{"compound": "TiCuSi", "space_group": "Pnma", "method": "r2SCAN", "direction-averaged coefficient of linear thermal expansion (CLTE) at 300 K [ppm/°C]": 9.9, "mean CLTE, 300 K to 1000 K [ppm/°C]": 10.9, "full-QHA average linear expansion coefficient α at 300 K [ppm/°C]": 10.3, "electronic part of the thermal expansion [ppm/°C]": 0.2, "average Gruneisen parameter at 300 K": 1.70, "(∂P/∂T)_V at 300 K [MPa/K]": 4.6}
{"compound": "LaPdScTe3", "space_group": "P21/m", "system": "electrons", "method": "r²SCAN + spin-orbit coupling", "remark": "The undoped crystal's own electrons and holes change the coefficient by 10 μV/K or more up to 10²⁰ per cm³ at 300 K, up to 10²⁰ at 600 K and up to 10²⁰ at 900 K, and the second set's often at heavier doping and lower temperature too. Those values hang on the overlap, and on giving electrons and holes the same relaxation time. r2SCAN can close a real gap. HSE06 gives these bands no gap", "Seebeck coefficient at 900 K and a carrier concentration of 1e+18 cm⁻³ [μV/K]": -26, "Seebeck coefficient at 900 K and a carrier concentration of 1e+19 cm⁻³ [μV/K]": -28, "Seebeck coefficient at 900 K and a carrier concentration of 1e+20 cm⁻³ [μV/K]": -49, "Seebeck coefficient at 900 K and a carrier concentration of 1e+21 cm⁻³ [μV/K]": -62}
{"compound": "SrZnOSe", "space_group": "P63mc", "system": "evaluated at temperature T = 300 K", "method": "r2SCAN", "50% thermal conductivity accumulation frequency at 100 nm grain size [cm-1]": 75, "90% thermal conductivity accumulation frequency at 100 nm grain size [cm-1]": 152}
{"compound": "CsDyMo2O8", "space_group": "P2/c", "system": "evaluated at temperature T = 300 K", "method": "r2SCAN", "lattice thermal conductivity [W/(m K)]": 1.1, "isotope-pure lattice thermal conductivity (LTC) [W/(m K)]": 1.1, "lattice thermal conductivity at a grain size of 100 nm [W/(m K)]": 1.1, "phonon thermal diffusivity [mm²/s]": 0.58, "isochoric heat capacity per unit volume [MJ/(m³ K)]": 1.96, "anharmonic phonon line width in % of frequency (heat-capacity-weighted average)": 3.6}